[DFT (PBEsol)] tetragonal (P42/nmc) Hf0.5Zr0.5O2:La with La at a cation-site fraction of 6.25% and compensating V_O at an O-site fraction of 1.56%, coherent with the (111) plane of the polar phase at -3% biaxial strain, in its own most stable orientation, one SQS supercell (Hf15Zr15La2O63) (remark: not checked against measurements; the tetragonal cell is distorted, and is tetragonal only on average): shortest edge length of the pseudo-cubic unit cell = 5.146 Å, intermediate pseudocubic lattice parameter = 5.154 Å, longest edge of the pseudocubic cell = 5.297 Å
[rev-vdW-DF2] an adlayer of NH3 on Si-terminated NiSi2(111), 1.15 nm² cell (remark: not checked against measurements): integral adsorption energy per adsorbate at 0.9 nm⁻² (negative if bound) = -0.77 eV, integral adsorption energy per adsorbate at 3.5 nm⁻² (negative if bound) = -0.54 eV, integral adsorption energy per adsorbate at 4.3 nm⁻² (negative if bound) = -0.44 eV, integral adsorption energy per adsorbate at 5.2 nm⁻² (negative if bound) = -0.34 eV
[r2SCAN+rVV10] SiMe4 adsorbed on bare TiN(100), 0.86 intact molecules per nm² (remark: this method missed its lab check): adsorption energy (negative if bound) = -0.56 eV
[DFT (r2SCAN)] interstitial F in amorphous In-Ga oxide (In:Ga = 3:1), Fermi level at the conduction band minimum, against ½F2 (remark: a learned potential made the glass; not checked against measurements): standard deviation of the formation energy over sites, charge state -1 = 0.20 eV
[r2SCAN with HSE06 band edges] CuAu-ordered GaAlAs2 (P-4m2), interstitial B, an ordered alloy (remark: a lower state may be missing): (+/-) charge transition level above the VBM = 1.20 eV, (+/-) charge transition level below the CBM = 0.65 eV
[PBE0-D3(BJ)/SMD//B3LYP-D4] Si–Si bond breaking by F⁻ attack on SiH2(OH)-Si(OH)3 in water (cluster model for Si), 1 M etchant, 3 more waters treated explicitly, associative channel (remark: this method missed its lab check; the vibrations don't confirm a saddle): Gibbs free energy of the first transition state (Si-F bond formation) relative to the separated reactants at 25 °C = 31.7 kJ mol⁻¹
[r2SCAN-D4//ωB97X-D3(BJ)] gaseous SeO2Cl, name: chlorodioxoselenium (remark: this method's mean absolute error is over its lab check's limit): AEA = 4.29 eV
[r2SCAN-D4//PBE0-D3(BJ)] gas-phase reaction Ru(PhEt)(C4H6) → Ru(C4H6) + PhEt, C4H6: butadiene, PhEt: ethylbenzene (remark: not checked against measurements): BDE_298 = 310.2 kJ mol⁻¹